First-principles data

| Crystal | Symmetry | System | Method | Remark | Result |
|---|---|---|---|---|---|
| amorphous Al2O3 with 7.2 OH per 100 Å² of surface | - | reaction Mo(CO)6 → Mo(CO)5* + CO at a full inhibitor layer of aniline (bound by aniline + OH* → C6H6N* + H2O; 4.5 per nm²), at a gas pressure of 10 Pa, in a 1.11 nm² simulation cell | transition-state theory on rev-vdW-DF2//r²SCAN+rVV10 | not checked against measurements; from a constrained structure, not a true saddle; one patch of a glass that a learned potential made; the slab has a lower form; with estimated vibrations | log10 of the first-order rate constant for reaction of the adsorbed species, in s⁻¹, at 250 °C -63.6 |
| NH2-covered SiO2(101) in the α-cristobalite phase with an areal density of 4.9 NH2/nm² | - | butanethiol adsorbed, at a gas pressure of 10 Pa, in a 1.63 nm² simulation cell | transition-state theory on r²SCAN+rVV10 | not checked against measurements; the slab has a lower form; the surface is metastable, as it has a lower form | log10 of the equilibrium fractional coverage by the intact molecule at 250 °C, ignoring reactions -7.4 |
| polar orthorhombic (Pca21) HfO2 with Si on 6.25% of the cation sites | - | clamped to the polar phase's (001) plane at -1% biaxial strain, in its own lowest orientation, one quasi-random Hf30Si2O64 cell | DFT-r2SCAN | not checked against measurements | total energy relative to the ferroelectric orthorhombic (Pca2_1) film 0.0 meV per formula unit |
| amorphous InGaZnO4 quenched at 270 K/ps | - | O atom (bonded to 1 In and 2 Ga; 3.19 Å from the defect) at an O vacancy (charge 0; the missing O was bonded to 1 In, 1 Ga and 2 Zn; nearest metals In at 1.6 Å, Zn at 1.8 Å, Ga at 2.3 Å, Zn at 2.8 Å and Ga at 3.4 Å) | DFT-r2SCAN | not checked against measurements; a learned potential made the glass; with the core hole its sign may differ | O 1s binding energy shift without final-state effects, relative to the O average in the defect-free film -0.12 eV; change in the atom's initial-state O 1s binding energy on introducing the defect -0.13 eV |
| Co | Fm-3m | interstitial H diffusion, FM state, tunnelling effects not included | r²SCAN + harmonic transition-state theory on rescaled RPBE geometries and vibrations | the same calculation in RPBE missed its lab check on activation energies; this functional tends to overestimate metals' moments | common logarithm of the diffusion constant in m² s⁻¹ at 100 °C -14.6; common logarithm of the diffusion constant in m² s⁻¹ at 400 °C -10.8; common logarithm of the diffusion constant in m² s⁻¹ at 800 °C -9.1; effective activation energy of diffusivity, −k_B d(ln D)/d(1/T), at 400 °C 0.62 eV; log10 of the diffusion pre-exponential factor D_0 (m²/s) at 400 °C -6.2 |
| bare Mo(110) | - | reaction Mo(CO)6 → Mo(CO)5* + CO* at a full inhibitor layer of bis(dimethylamino)dimethylsilane (bound by SiMe2(NMe2)2 → SiC6H17N2* + ½ H2; 2.0 per nm²), 1.54 nm² cell | optB88-vdW//r²SCAN+rVV10 | not checked against measurements; the inhibitors move aside, over an unknown barrier | final-state energy with products adsorbed, relative to reactants at infinite separation -2.61 eV |
| the reaction Ni(tmeda)Cl2* + SiI3* → Ni(tmeda)Cl* + SiClI3* on Ni-terminated δ-Ni2Si(100) (axes b < a < c) | - | tmeda: tetramethylethylenediamine | r²SCAN+rVV10//rev-vdW-DF2 | this method puts whole depositions too far uphill | reaction energy at infinite separation of the adsorbed species 0.16 eV |
| non-polar orthorhombic (Pbcn) HfO2 with Zr on 25% of the cation sites, with the dopants filling adjacent cation planes in turn, normal to the polar phase's b axis | - | fully relaxed Hf24Zr8O64 supercell | DFT-r2SCAN | - | calculated VBM–CBM gap (counting any defect levels) 5.20 eV |
| decomposition of surface-bound CH2C(O)CHCHC(CC)CC to surface-bound CH2C(O)CHCC(CC)CC and hydrogen adatom on Ru(10-11) | - | - | r²SCAN+rVV10//rev-vdW-DF2 | not checked against measurements | reaction energy at infinite separation of the adsorbed species 0.02 eV |
| orthorhombic N5Ta3 | - | - | RPBE//rev-vdW-DF2 | not checked against measurements | harmonic formation free energy at 200 °C relative to solid Ta and gaseous N2 at 1 bar -0.607 eV atom⁻¹; harmonic formation free energy at 300 °C relative to solid Ta and gaseous N2 at 1 bar -0.551 eV atom⁻¹; harmonic formation free energy at 400 °C relative to solid Ta and gaseous N2 at 1 bar -0.495 eV atom⁻¹ |
| InP | - | Hf-on-In substitution (Hf_In), atoms exchanged with reservoirs of the pure elements | rev-vdW-DF2 with HSE06 band edges | not checked against measurements | formation energy (E_F = E_g/2) -0.55 eV; favoured charge state with the Fermi energy at the middle of the band gap 1 e |
| MoCl5 on am-HfO2 with a surface OH concentration of 6.7×10¹⁴ cm⁻² | - | molecular adsorbate, areal density 0.84 nm⁻² | RPBE-D3//r²SCAN+rVV10 | not checked against measurements; one small patch, and a learned potential made the glass; a bond of the surface opens | adsorption energy, defined as E(adsorbate/surface) − E(surface) − E(free adsorbate) -2.34 eV |